formula & space group & method & result \\
\hline
PbCdMnF6 & #163 & r²SCAN+U & in-plane (ab) hole effective mass 2.7 m_0; hole effective mass along the c axis 2.6 m_0 \\
NaNbSeS & #186 & DFT (r2SCAN) & in-plane (ab) hole effective mass 0.82 m_0; hole effective mass along the c axis 0.55 m_0 \\
K2IrH2F8 & #14 & DFT (r2SCAN) & hole effective mass along the c axis 30 m_0; hole effective mass along b 34 m_0 \\
InSbSeS2 & P21/m & r²SCAN+rVV10 & effective mass of holes in a direction inclined at 5° to [101] 0.26 m_0; hole effective mass along b 0.68 m_0; effective mass of holes in a direction inclined at 18° to [10−1] 2.9 m_0 \\
MnRe2O8 & #12 & r²SCAN+U+rVV10 & hole effective mass along b 2.1 m_0; effective mass of holes in a direction inclined at 16° to [10−1] 8.4 m_0 \\
Cu2FeSiSe4 & #121 & DFT (r2SCAN) & in-plane (ab) hole effective mass 1.8 m_0; hole effective mass along the c axis 1.6 m_0 \\
Cs2CeCu2Se4 & #12 & r²SCAN+rVV10 & hole effective mass along b 0.49 m_0; m*h,a 9.5 m_0 \\
Eu2Si5N8 & #31 & DFT (r2SCAN) & m*h,a 20 m_0 \\
BPSe4 & #16 & r²SCAN+rVV10 & hole effective mass along the c axis 1.1 m_0; m*h,a 1.4 m_0; hole effective mass along b 1.5 m_0 \\
TaBr5 & #12 & r²SCAN+rVV10 & effective mass of holes at 2° to the a-axis 2.8 m_0; hole effective mass mh* at 2° from the (001) normal 4.9 m_0; hole effective mass along b 5.9 m_0 \\
Na5LiO2Se & P4/mmm & DFT (r2SCAN) & in-plane (ab) hole effective mass 1.9 m_0; hole effective mass along the c axis 4.8 m_0 \\
C13H13Cl2NO & #4 & r²SCAN+rVV10 & hole effective mass along b 7.1 m_0; hole effective mass at 2° from the c axis 14 m_0 \\
C21H16N2O & #9 & r²SCAN+rVV10 & hole effective mass along b 1.0 m_0; hole effective mass along the c axis 39 m_0 \\
Tl2CeUS4 & #10 & r²SCAN+rVV10 & hole effective mass along b 3.9 m_0; hole effective mass mh* at 18° from the (100) normal 11 m_0; hole effective mass at 18° from the c axis 24 m_0 \\
Sr2SnS3F2 & #62 & DFT (r2SCAN) & hole effective mass along the c axis 1.1 m_0; m*h,a 1.7 m_0; hole effective mass along b 26 m_0 \\
C5H5N9O6 & #2 & r²SCAN+rVV10 & effective mass of holes in a direction inclined at 5° to [01−1] 2.2 m_0; effective mass of holes in a direction inclined at 33° to [111] 26 m_0 \\